Simulation summary

Calculations on a (111) slab of cubic diamond (C) (16.4 Å thick hydrogen-passivated film) with DFT-PBEsol yield a surface energy relative to the bulk and H2 molecules of -0.946 J/m².

With DFT-PBEsol, we obtain for phosphorus replacing silicon (P_Si) (next to 2 Ge and 2 Si) in rhombohedral Ge5Si7 in R3, rhombohedral (7.14% P substitution) a theoretical gap between filled and empty levels of 0.000 eV.

Calculations on a neutral yttrium vacancy defect (Vac_Y) in orthorhombic Al2YLaO6 in Imm2, orthorhombic (supercell size: 40 atoms) with DFT (r2SCAN) yield a net spin moment of the cell of 3 μB and a largest spin moment on one atom of 0.410 μB.

Calculations on Si substituting for Ge in a sheet of Sb2Ge3O9 (1 in 6) with HSE06@PBE yield a theoretical widest gap near the Fermi level of 5.629 eV and a theoretical gap between filled and empty levels of 5.629 eV.

With DFT-PBEsol, we obtain for the (100) surface of SnSi2Ge3 in I-4m2 (8.1 Å film, hydrogen-capped) a surface energy relative to the bulk and H2 molecules of 0.289 J/m².

With DFT-PBE, we obtain for a neutral aluminum vacancy defect (Vac_Al) (site 3 of 4) in rhombohedral ordered In0.5Al0.5P in R3m, rhombohedral (supercell size: 48 atoms) (remark: doubtful: the moment doesn't fit the electron count, so bands are partly filled on this k-mesh) a net spin moment of the cell of 2.311 μB and a largest spin moment on one atom of 0.276 μB.

With DFT (r2SCAN), we obtain for Sc3AlN4 in C2/m a lattice constant a of 10.31 Å, a lattice constant b of 3.113 Å, a lattice constant c of 5.414 Å, a density of 4.223 g/cm³, a mean distance to the nearest neighbour of 2.166 Å and a β of the conventional cell of 99.63 °.

Calculations on a (11-20)-oriented rhombohedral TaScC2 surface in R-3m, rhombohedral (thickness t = 7.9 Å) with DFT-PBEsol yield a density of states within about 0.2 eV of the Fermi level of 0.346 states/eV per atom.

Calculations on a (111)-oriented face-centered cubic Sn surface (thickness t = 8.2 Å) with CHGNet 0.3.0 (machine-learned potential) yield a surface energy of 0.2 J/m². In experiments on Sn (phase not stated), the mean surface energy is 0.68 J/m² (at melting point).

Calculations on tetragonal Ga2Fe6C in P4/mmm, tetragonal with DFT-PBEsol yield a density of states within about 0.4 eV of the Fermi level of 0.829 states/eV per atom, a spin polarisation near the Fermi level of -47.35 % and a largest spin moment on one atom of 2.219 μB.

Calculations on a 2D sheet of monoclinic ordered W0.5Mo0.5S2 in Pm, monoclinic (number of layers: 2) with DFT (LDA) (remark: doubtful) yield an ionization potential of 5.6 eV.

Calculations on trigonal Ge4Si3C in P3m1, trigonal with PBE+rVV10L (remark: doubtful: it includes the strain energy of another functional's geometry) yield an energy of formation of 0.3 eV per atom.